Calculated properties

B3LYP-D4/C-PCM run on the intermediate in the aqueous cleavage of the Ge-H bond of Ge(GeH3)2(SiH3)-H (a cluster model of SiGe) by OH⁻, 3 further explicit waters, etchant at 1 mol/L, direct path with no adduct; at this point: with the bond broken and a new group on the center finished: internuclear distance of the scissile Ge–H bond to the leaving group = 3.449 angstrom, interatomic distance between Ge and O in the new bond = 1.838 angstrom, ∠(new bond, bond to LG) = 41 °
B3LYP-D4/C-PCM run on third transition state in the aqueous cleavage of the Ge-H bond of Ge(GeH3)(OH)2-H (a cluster model of germanium) by OH⁻, 3 further explicit waters, etchant at 1 mol/L, associative path; at this point: 2 H transfers finished: internuclear distance of the scissile Ge–H bond to the leaving group = 3.792 angstrom, abs(ν_imag) = 1323 cm-1
B3LYP-D4/C-PCM run on Ge(GeH₃)F₂–H species in the aqueous phase, prior to attack on the bond marked by the dash finished: internuclear distance of the scissile Ge–H bond to the leaving group = 1.536 angstrom
B3LYP-D4/C-PCM run on transition state in the aqueous cleavage of the Ge-H bond of GeH(GeH3)2-H (a cluster model of germanium) by water, 1 further explicit water, in pure water, direct path with no adduct; at this point: Ge-O forms, Ge-H breaks and H transfer finished: internuclear distance of the scissile Ge–H bond to the leaving group = 2.229 angstrom, abs(ν_imag) = 528 cm-1, length of the partially formed Ge-O bond = 2.011 angstrom, angle between the forming bond and the leaving-group bond = 64 °
B3LYP-D4/C-PCM run on transition state in the aqueous cleavage of the Ge-H bond of GeH(GeH3)2-H (a cluster model of germanium) by HF, 2 further explicit waters, etchant at 1 mol/L, direct path with no adduct; at this point: Ge-F forms, Ge-H breaks and H transfer finished: internuclear distance of the scissile Ge–H bond to the leaving group = 1.785 angstrom, abs(ν_imag) = 818 cm-1, length of the partially formed Ge-F bond = 2.041 angstrom, angle between the forming bond and the leaving-group bond = 177 °
B3LYP-D4/C-PCM run on transition state in the aqueous oxidation of the Ge-H bond of GeH(GeH3)2-H (a cluster model of germanium) by HO2⁻, no further explicit waters, etchant at 1 mol/L, one-step oxidation; at this point: Ge-O forms, H-O forms, Ge-H breaks and O-O breaks finished: internuclear distance of the scissile Ge–H bond to the leaving group = 1.680 angstrom, abs(ν_imag) = 769 cm-1, length of the partially formed Ge-O bond = 2.764 angstrom, angle between the forming bond and the leaving-group bond = 17 °
B3LYP-D4/C-PCM run on intermediate in the aqueous cleavage of the Ge-H bond of GeH(SiH3)F-H (a cluster model of SiGe) by HF, 3 further explicit waters, etchant at 1 mol/L, associative path; at this point: adduct finished: internuclear distance of the scissile Ge–H bond to the leaving group = 1.535 angstrom
B3LYP-D4/C-PCM run on second intermediate in the aqueous cleavage of the Ge-H bond of Ge(OH)3-H by F⁻, 3 further explicit waters, etchant at 1 mol/L, associative path; at this point: with the bond broken and a new group on the center finished: internuclear distance of the scissile Ge–H bond to the leaving group = 3.454 angstrom, interatomic distance between Ge and F in the new bond = 1.774 angstrom, ∠(new bond, bond to LG) = 133 °
B3LYP-D4/C-PCM run on third transition state in the aqueous cleavage of the Ge-H bond of Ge(GeH3)F2-H (a cluster model of germanium) by HF2⁻, 3 further explicit waters, etchant at 1 mol/L, associative path; at this point: Ge-H breaks and H transfer finished: internuclear distance of the scissile Ge–H bond to the leaving group = 1.798 angstrom, abs(ν_imag) = 710 cm-1